## rutile titanium(IV) oxide, Rh replacing Ti (Rh_Ti), charge +1, spin 1, about Cs symmetry, nucleus: O with 2 Ti at 1.95 to 1.96 Å and 1 Rh at 1.99 Å, 1.99 Å from the atom with the most spin
PBEsol on HSE06 geometries results
isotropic ¹⁷O hyperfine coupling a: 1.06 MHz
axial ¹⁷O hyperfine coupling b (A∥ = a + 2b): -2.84 MHz
quadrupole coupling eQVzz/h of ¹⁷O: -3.69 MHz
net spin on the atom (in its Voronoi cell): 0.069 electrons

## the reaction BC* → B* + C* on Al/Co-terminated CoAl(110)
optB88-vdW//rev-vdW-DF2 results
remark: not checked against measurements
reaction energy (each species adsorbed separately): -0.67 eV